Computed values

Crystal	Symmetry	System	Functional	Remark	Result
DEA reaction of an isolated B(SH) molecule yielding B⁻ and neutral SH	-	-	CCSD(T)//ωB97X-D3(BJ)	not checked against measurements	0 K thermochemical threshold energy 3.82 eV
clean Ru(0001)	-	reaction Ru(tmm)(CO)3 → Ru(tmm)(CO)2* + CO* (Ru(tmm)(CO)3 = tricarbonyl(trimethylenemethane)ruthenium) at a full inhibitor layer of trichloro(propyl)silane (bound by Si(nPr)Cl3 → SiC3H7Cl* + 2 Cl*; 1.3 per nm²), less one molecule per cell,, surface cell area 1.57 nm²	r2SCAN+rVV10	the inhibitors move aside, over an unknown barrier	q_Bader of the reacting C atom at the transition state 0.78 e
non-crystalline In–Ga–Zn oxide with [In]:[Ga]:[Zn] = 5:1:3	-	O atom (neighbours Ga at 1.85 Å (which has 4 O), Zn at 1.97 Å (4 O), In at 2.24 Å (6 O), Zn at 2.47 Å (4 O)), melt-quench model no. 2, without defects	r2SCAN ΔSCF	not checked against measurements; a learned potential made the glass	O 1s core-level shift (CLS) from the mean O binding energy in the pristine film 0.45 eV
gas-phase dissociative ionization e⁻ + Al(OiPr)2 → Al(OiPr) + OiPr⁺ (rearranged) + 2 e⁻	-	-	r2SCAN-D4//ωB97X-D3(BJ)	not checked against measurements	0 K thermochemical threshold energy 8.58 eV
cyclo[CH₂CH₂CH₂CH₂CH₂]/CsCl-type RuSi(110) (Ru/Si termination)	-	-	rev-vdW-DF2	this method missed its lab check	adsorption energy E_ads (negative = bound) -0.56 eV; E_form using CH₄ gas and H₂ gas as references 2.90 eV
MoI₄ on Mo(321)	-	-	RPBE//rev-vdW-DF2	the same calculation in rev-vdW-DF2 missed its lab check; some starts fell apart, so it may be short-lived	adsorption energy E_ads (negative = bound) -4.55 eV; E_f [reference phases: Mo(s), HI(g), H₂(g)] -5.68 eV
Br⁻ + SiFI₂⁺ ion-pair channel of gas-phase SiFBrI₂ under electron impact	-	-	B2GP-PLYP-D3(BJ)//ωB97X-D3(BJ)	not checked against measurements	0 K thermochemical threshold energy 8.02 eV
gaseous VOF	-	name: fluorooxovanadium	binary-encounter-Bethe (BEB) theory on Hartree-Fock orbitals with an ωB97M-V threshold	not checked against measurements; Hartree-Fock's electronic state may differ from DFT's	total cross section for ionization by electron impact at 70 eV 5.78 Å²; total cross section for ionization by electron impact at 100 eV 6.01 Å²; total cross section for ionization by electron impact at 200 eV 5.35 Å²; total cross section for ionization by electron impact at 500 eV 3.47 Å²; total cross section for ionization by electron impact at 1000 eV 2.20 Å²
AlH(CH₃)I* → AlHI* + CH₃* on Al-terminated θ-CuAl₂(001)	-	-	optB88-vdW//rev-vdW-DF2	the same calculation in rev-vdW-DF2 missed its lab check	forward activation barrier from the adsorbed reactant 0.61 eV; saddle-point energy with respect to the gaseous reactant -1.30 eV
Si-Ge bond breaking by HF₂⁻(aq) in SiGe modeled as a Si(GeH₃)₂F-GeH₃ cluster	-	3 additional explicit water molecules, 1 M etchant, associative mechanism	PBE0-D3(BJ)/SMD//B3LYP-D4	this method missed its lab check; no saddle was found, so a constrained structure stands in for it	activation free energy from the separated reactants to the first transition state (Si–F bond formation) at 25 °C 42.4 kJ/mol; Gibbs free energy change ΔG on going from the separated reactants to the second TS (Si–Ge scission) at 25 °C 75.5 kJ/mol; TS3 free energy relative to infinitely separated reactants (Si–F bond-forming step with 2 H transfers, T = 25 °C) 69.7 kJ/mol
orthorhombic dinickel silicide	Pnma, orthorhombic	Hᵢ diffusion, at the highest-energy saddle point for 3D diffusion, H coordinated by 3 Ni and 1 Si	DFT (r2SCAN)	rough, from a coarse k-mesh	defect relaxation volume 3.9 Å3
Σ19 (331)[1-10] symmetric tilt grain boundary in fluorite CoSi2	-	-	RPBE	not checked against measurements; may include another fault beside the boundary; a lower structure may exist	γGB 0.725 J m-2
Si-terminated PtSi(011) with one Pt atom 4.0 Å below the surface replaced by I	-	c > a > b cell setting	RPBE on rescaled rev-vdW-DF2 geometries	the same calculation in rev-vdW-DF2 missed its lab check on pure metals; a whole plane shifted sideways, so it may depend on the slab's size; metastable, as a structure with a displaced host atom lies over 1 eV lower	substitution energy of I for Pt (I referenced to gas-phase HI minus ½ H₂, Pt to solid Pt) 6.19 eV
SiI₂CH₃* → CH₃* + SiI₂* on Si-terminated C54-TiSi₂(111)	-	-	harmonic transition-state theory on RPBE//rev-vdW-DF2	-	lg(k_fwd/s⁻¹) at 200 °C 2.8; lg(k_fwd/s⁻¹) at 300 °C 4.5; lg(k_fwd/s⁻¹) at 400 °C 5.8; 300 °C reverse rate constant per site at unit coverages, log10(k/s⁻¹) 7.2
CH₃CH(CH₂)NC(CH₃)NC(CH₂)CH₃* dissociation into CH₃C(CH₂)NC(CH₃)N* and CH₃CHCH₂* on Cu(111)	-	-	r2SCAN+rVV10//rev-vdW-DF2	not checked against measurements	reaction energy with each species adsorbed separately 0.49 eV
SiO₂/Si(001) interface	-	Si dangling bond (backed by three Si, a model of the Pb1 centre) near the interface, 0.6 Å into the Si from interface 2, total charge 0, reaction: Si-H + H′2 → Si-H′ + HH′	RPBE + transition-state theory with a kT/h prefactor	one path at one site in one model; the same calculation in HSE06 missed its lab check	base-10 logarithm of the zero-point-corrected forward rate in s⁻¹ at 125 °C -16.9; base-10 logarithm of the zero-point-corrected forward rate in s⁻¹ at 400 °C -4.5; zero-point-corrected log10 of the reverse reaction rate in s⁻¹ at 125 °C -19.6; zero-point-corrected log10 of the reverse reaction rate in s⁻¹ at 400 °C -6.1
non-crystalline In–Ga–Zn oxide with [In]:[Ga]:[Zn] = 1:3:2	-	In atom (bonded to 5 O at 2.09 to 2.23 Å), melt-quench model no. 2, without defects	r2SCAN with semicore states	such values missed their lab check, which had only other elements; a learned potential made the glass	quadrupole coupling constant C_Q of ¹¹⁵In 274 MHz
(0001)-oriented α-Al₂O₃ with its surface hydroxylated to 15.3 bridging OH per nm²	-	surface O atom (bonded to 2 Al, and to Hf of the adsorbate; accepting an H bond from O; level with the adsorbate-free surface's top heavy atom) beside the adsorbed product of the step O-H* + Hf(NEtMe)4 → O-Hf(NEtMe)3* + HNEtMe, surface concentration Γ = 0.73 nm⁻²	r2SCAN ΔSCF on r2SCAN+rVV10 geometries	its lab check passed, but had no case like this; the product may have lower forms	O 1s BE (vs. E_vac of the adsorbate-free surface, one-point calibration to experiment) 533.32 eV; ΔBE(O 1s) vs. the substrate peak -0.92 eV; initial-state contribution to the O 1s core-level shift relative to the substrate peak -0.77 eV; O 1s core-level shift from the substrate line (final-state part only) -0.15 eV
bare (110) face of InP	-	surface In atom (bonded to 3 P, and to Cl of the adsorbate; 0.3 Å below the adsorbate-free surface's top heavy atom) beside the adsorbed product of the step HfCl4 → HfCl3* + Cl*, surface concentration Γ = 0.68 nm⁻²	PBEsol ΔSCF on r2SCAN+rVV10 geometries	its lab check passed, but had no case like this; its calibration, in a metal, may not carry over; the product may have lower forms	In 3d5/2 BE (vs. E_vac of the adsorbate-free surface, one-point calibration to experiment) 449.18 eV
pair of neutral Hf and Re atoms in vacuum	-	zero of energy at infinitely separated atoms, lowest electronic state obtained	scalar-relativistic PBE0	not checked against measurements; lacks spin-orbit coupling, which matters here	two-body interaction energy at 1.1 Å separation 154.0 eV; two-body interaction energy at 1.2 Å separation 91.61 eV; two-body interaction energy at 1.3 Å separation 53.65 eV; two-body interaction energy at 1.4 Å separation 30.40 eV; two-body interaction energy at 1.5 Å separation 16.27 eV; two-body interaction energy at 1.6 Å separation 7.882 eV
(101)-oriented α-cristobalite SiO₂ with 4.9 single surface silanol groups per square nanometer	-	etch step (*O)3Si(CH3) + H2O(g) → (*O)2Si(CH3)(OH) + *OH (H2O breaking the Si-O back bond), cell area 1.63 nm²	rev-vdW-DF2//r2SCAN+rVV10	not checked against measurements	adsorption energy ΔE_ads of the unreacted species (more negative = more strongly bound) -0.56 eV; product energy minus the sum of the isolated reactant energies -0.05 eV; ΔE_rxn (separated reactants → product, best site found) -0.12 eV
Zr2Al	I4/mcm	(111) top surface, current along [10-1], single crystal with fully diffuse surfaces	r2SCAN + a Boltzmann size-effect model	not checked against measurements; its bulk resistivity comes from a calculation that missed its lab check	resistivity of a 5 nm wide square wire at 295 K 73.6 μΩ cm; resistivity of a 10 nm wide square wire at 295 K 58.1 μΩ cm; resistivity of a 20 nm wide square wire at 295 K 50.9 μΩ cm
reaction Rh(acac)(cod)* + O* → Rh(cyclo[CH2CH2CHCHCH2CHCHCH])(acac)* + OH* on Rh(211)	-	acac: acetylacetonate, cod: 1,5-cyclooctadiene	RPBE//rev-vdW-DF2	further bonds break past the saddle	reaction barrier referenced to the separately adsorbed reactants 1.54 eV
diamond cubic Si	Fd-3m	interstitial Cr, charge +1, spin 5/2, about Td symmetry, nucleus: Si with 4 Si at 2.35 to 2.36 Å, 4.53 Å from the atom with the most spin, mean of 12 alike	r2SCAN on HSE06 geometries	the isotropic part lacks core polarization	isotropic hyperfine constant a(²⁹Si) -2.73 MHz; axial spin-dipolar term b of the ²⁹Si A-tensor (A∥ = a_iso + 2b) -0.18 MHz
EI fragmentation IO + e⁻ → I⁺ + O + 2e⁻ in the gas phase	-	-	CCSD(T)//ωB97X-D3(BJ)	not checked against measurements	0 K thermochemical threshold energy 12.48 eV
gaseous Zr(NH2)	-	name: amidozirconium	B2GP-PLYP-D3(BJ)//ωB97X-D3(BJ)	not checked against measurements; spin-contaminated; not a one-electron transition, so may not be a spectrum's first strong band	vertical electron detachment energy of the anion 0.48 eV
hydroxylated monoclinic ZrO₂(1̄11) with 4.5 bridging OH nm⁻²	-	reaction O-H* + HfCp2Me2 → O-Hf(C5H5)Me2* + CpH (HfCp2Me2 = bis(cyclopentadienyl)dimethylhafnium), surface cell area 1.33 nm²	optB88-vdW//r2SCAN+rVV10	r2SCAN+rVV10 missed its lab check on barriers; a lower path may exist; includes a rearrangement of the surface	reaction barrier from the adsorbed state 0.80 eV
Rh2Si	Pnma	(100) surface, outer planes as cut: Rh/Rh/Si/Si at depths of 0.0/0.7/1.1/1.4 Å, axes: 5.5 × 3.9 × 7.4 Å	rev-vdW-DF2	not checked against measurements	work function Φ 4.74 eV
amorphous Ga-Zn oxide (Ga:Zn = 1:1)	-	Zn atom (bonded to 4 O; 3.70 Å from the defect) at an O vacancy holding one H (charge -1; as H on metal; the missing O was bonded to 3 Ga; nearest metals Ga at 1.8 Å, Ga at 1.9 Å, Ga at 2.3 Å, Zn at 3.1 Å and Zn at 3.2 Å)	LAK on r2SCAN geometries	such values missed their lab check; a learned potential made the glass; metals trap two of the electrons, and in HSE06 such forms are almost never as stable as charge +1	C_Q (e²qQ/h) of ⁶⁷Zn 22.7 MHz
InP(001)-2×2:H	-	neutral Te atom on P's site, 1 H/dimer, cell area 1.39 nm²	rev-vdW-DF2//r2SCAN+rVV10	r2SCAN+rVV10 missed its lab check	segregation energy from the ninth atomic layer to the third atomic layer (negative if favourable) -0.24 eV; segregation energy from the ninth atomic layer to the fifth atomic layer (negative if favourable) -0.17 eV; segregation energy from the ninth atomic layer to the seventh atomic layer (negative if favourable) -0.10 eV
W in place of one N atom 0.8 Å below the N-terminated ε-TaN(10-11) surface	-	tungsten relaxes away from the ideal site	BEEF-vdW on rescaled rev-vdW-DF2 geometries	the same calculation in rev-vdW-DF2 missed its lab check on pure metals; reference state: metastable, as a structure with a displaced host atom lies over 1 eV lower	impurity segregation energy, E(this site) − E(same site type 4.8 Å deep) -6.20 eV
monoclinic Al₈Mo₃	C2/m, monoclinic	oxygen interstitial (Oᵢ), β = 101°	r2SCAN + defect scattering theory	not checked against measurements; only the initial slope, as a whole at.% may add far less; may not be converged with the cell's size	Δρ0,avg/c in the dilute limit 11800 μΩ cm per at.%; a-axis residual resistivity per atomic percent in the dilute limit 8840 μΩ cm per at.%; dilute-limit defect resistivity per at.% for current along b 17600 μΩ cm per at.%; out-of-plane (c-axis) residual resistivity per at.%, dilute limit 9520 μΩ cm per at.%